DFT results

When a substitutional bromine impurity at the fluorine site (BrF) in rhombohedral GaTlK2F6 (R-3) (1 in 18) is calculated with DFT (r2SCAN), the substitution energy is 2.26 eV.
When a substitutional silicon impurity at the antimony site (SiSb) (3-fold site) in monoclinic BaSb3 (C2/m) (1 in 24) is calculated with DFT (r2SCAN), the substitution energy is 0.69 eV.
When a substitutional platinum impurity at the palladium site (PtPd) in trigonal Pd2Ca6Ge (P31m) (1 in 6) is calculated with DFT (PBEsol), the substitution energy is -0.60 eV.
We ran hybrid DFT (HSE06) on a substitutional antimony impurity at the selenium site (SbSe) in tetragonal Sr5Se4Te (I4/m) (1 in 16) and found that its substitution energy is 3.46 eV.
We ran r2SCAN+SOC on a substitutional gallium impurity at the aluminum site (GaAl) in tetragonal AlZnLa (P4/nmm) (1 in 8) and found that its substitution energy is -0.18 eV.
We ran hybrid DFT (HSE06) on a substitutional lead impurity at the antimony site (PbSb) in rhombohedral Zn3SrSb3 (R-3) (1 in 12) (remark: doubtful: it includes the strain energy of another functional's geometry) and found that its substitution energy is 0.96 eV.
We ran DFT (LDA) on a substitutional sulfur impurity at the tellurium site (STe) in rhombohedral BiY2Te (R-3m) (1 in 7) (remark: doubtful: it includes the strain energy of another functional's geometry) and found that its substitution energy is -1.20 eV.
We ran hybrid DFT (HSE06) on a substitutional tellurium impurity at the boron site (Te_B) in tetragonal V3B2 (P4/mbm) (1 in 12) and found that its substitution energy is 5.87 eV.